Computed values

Crystal & Symmetry & System & Method & Formation energy from the elements [eV per atom] \\
\hline
TiMn7Li16Te8O48 & #146 & - & r2SCAN+U & -1.8 \\
Ta15MnZn8N32 & #1 & - & DFT (r2SCAN) & -0.9 \\
YTi4Co5 & P4/mmm & - & DFT (r2SCAN) & -0.3 \\
AlTiZr & #194 & - & DFT (r2SCAN) & -0.4 \\
Cu2CdSnSe3S & Cm & - & DFT (r2SCAN) & -0.5 \\
Ni7MgS16 & #148 & - & DFT (r2SCAN) & -0.5 \\
Ti5Sn4 & P63/mcm & - & DFT (r2SCAN) & -0.4 \\
Mg5SeS4 & #139 & - & r2SCAN+rVV10 & -1.6 \\
Sn7Zr10 & #162 & - & DFT (r2SCAN) & -0.6 \\
Sc3YO6 & #206 & - & HSEsol & -3.8 \\
Ag2SiF6 & #164 & - & r2SCAN+rVV10 & -2.5 \\
1T-HfSe2 & P-3m1 & no spin & r2SCAN+rVV10 & -1.5 \\
Pt2MgGe & #63 & - & DFT (r2SCAN) & -0.7 \\
SnTl2Sb & #99 & - & DFT (r2SCAN) & 0.0 \\
In4Ni2Tm5 & #55 & - & DFT (r2SCAN) & -0.6 \\
Ti16SiC8As7 & #187 & - & DFT (r2SCAN) & -1.0 \\
Hf2Ta2C3 & R-3m & - & DFT (r2SCAN) & -0.9 \\
Al5CuW2 & #115 & - & DFT (PBEsol) & -0.2 \\
Ru16C & P-3m1 & no spin & DFT (r2SCAN) & 0.1 \\
TaRbO3 & #221 & - & DFT (r2SCAN) & -2.8 \\
Nb2Mg3O8 & #12 & - & DFT (r2SCAN) & -3.0 \\
NiTa & #166 & - & DFT (r2SCAN) & -0.3 \\
MnMg3O4 & #65 & - & r2SCAN+U & -2.8 \\
Al16Ag15LiSe8S24 & #1 & - & r2SCANh & -0.9 \\